Q: What does a thermal average over PBEsol's bands (fitted to HSE06's) give for dysprosium orthoaluminate (DyAlO3) in Pnma?
A: The electrons' conductivity mass on HSE06's bands is 1.670 mₑ and the holes' conductivity mass on HSE06's bands is 2.202 mₑ.